Computed values

According to r²SCAN+rVV10, the Si_N defect (next to 3 Al and 1 Ga) in AlGa₅N₃P₃ (space group P3m1) (substitution level 1/9) (remark: doubtful) has a ΔE_sub of 2.90 eV.
At the PBE level, P substituting for C (site 1 of 5) in 15R-SiC (space group R3m) (1 in 20) (remark: doubtful: it includes the strain energy of another functional's geometry) shows a ΔE_sub of 2.56 eV.
At the SevenNet-l3i5 (machine-learned potential) level, the As_Se defect in BeSe (space group P6₃mc) ((0001)-oriented, in-plane biaxial strain of -3%, 1 of 18 sites doped) shows a ΔE_sub of 1.63 eV.
According to PBE+D3(BJ), the Ta_W defect in WNbSSe₃ (space group P3m1) (substitution level 1/4) has a ΔE_sub of -0.67 eV.
According to optB88-vdW, the Ga_Co defect in AlCo (space group R-3m) (substitution level 1/16) (remark: doubtful: it includes the strain energy of another functional's geometry) has a ΔE_sub of 0.64 eV.
According to PBE, the Fe_Mn defect in rutile-type MnF₂ (substitution level 1/8) (remark: doubtful: it includes the strain energy of another functional's geometry) has a ΔE_sub of 1.54 eV.
At the PET-OMAD-S (machine-learned potential) level, the Sn_Sb defect in NiAs-type NiSb (substitution level 1/16) shows a ΔE_sub of -0.08 eV.
According to PW91, the Zn_Li defect (11-fold site) in Li₂Si (space group R-3m) (substitution level 1/16) (remark: doubtful: it includes the strain energy of another functional's geometry) has a ΔE_sub of 0.36 eV.
According to PBE+D3(BJ), the Br_Se defect in HfSSe (space group P3m1) (substitution level 1/9) has a ΔE_sub of -0.35 eV.
At the PBE level, S substituting for Ge in wurtzite SiGe (space group P63mc) (1 in 18) shows a ΔE_sub of 1.33 eV.
At the SevenNet-0+D3(BJ) (machine-learned potential) level, the C_P defect in Ga₄PAs₂Sb (space group P3m1) (substitution level 1/4) shows a ΔE_sub of 3.25 eV.
According to SevenNet-l3i5 (machine-learned potential), the Sn_Al defect in Al₄CuRh (space group I422) (substitution level 1/16) has a ΔE_sub of 0.59 eV.
At the MACE-MPA-0+D3(BJ) (machine-learned potential) level, the I_S defect in BiCuSCl₂ (space group Cmcm) (substitution level 1/6) shows a ΔE_sub of 0.45 eV.
According to PBEsol, Ti substituting for Hf (next to 6 N) in Hf3TaC2N2 (space group R-3m) (1 in 12) (remark: doubtful: it includes the strain energy of another functional's geometry) has a ΔE_sub of 0.19 eV.
At the vdW-DF-cx level, the Bi_Mg defect (site 2 of 3) in ZnMg₅O₆ (space group Cmmm) (substitution level 1/10) (remark: doubtful: it includes the strain energy of another functional's geometry) shows a ΔE_sub of 7.91 eV.
At the PBEsol level, the Pb_Li defect in ferroelectric TaLiO₃ (space group R3c) (substitution level 1/8) shows a ΔE_sub of 4.60 eV.